compound & symmetry & theory & energy at which direct absorption first reaches 1 per micrometre [eV] & calculated onset energy in excess of the band gap Eg [eV] & energy at which direct absorption first reaches 10 per micrometre [eV] & direct absorption coefficient at 589 nm [per μm] & photovoltaic efficiency limit of a 0.5 μm film from direct optical transitions [%] \\
\hline
Bi2O2(SeO4) & Ccce & r²SCAN shifted to the HSE06 gap + spin-orbit coupling & 3.70 & 0.65 & 4.31 & 0.00 & 0.8 \\
BaCrF6 & C2/m & r²SCAN+U shifted to the HSE06 gap & 3.25 & 0.17 & 4.93 & 0.00 & 1.6 \\
Rb2SeBr4 & I4/mmm & r²SCAN+rVV10 shifted to the HSE06 gap & 3.96 & 1.13 & 3.99 & 0.00 & 1.8 \\
K2MgSn2S6 & C2/m & r²SCAN+rVV10 shifted to the HSE06 gap & 3.21 & 0.49 & 3.56 & 0.00 & 2.6 \\
C14H16N2 & P2_1/c & r²SCAN+rVV10 shifted to the HSE06 gap & 4.04 & 0.02 & 4.15 & 0.00 & 0.0 \\
Na6UO6 & R-3 & r²SCAN shifted to the HSE06 gap + spin-orbit coupling & 3.96 & 0.05 & 5.42 & 0.00 & 0.0 \\
KCdScBr6 & P-31c & r²SCAN+rVV10 shifted to the HSE06 gap & 4.29 & 0.01 & 4.63 & 0.00 & 0.0 \\
(NH4)2SnF6 & P-3m1 & r²SCAN+rVV10 shifted to the HSE06 gap & 8.05 & 0.20 & 8.43 & 0.00 & 0.0 \\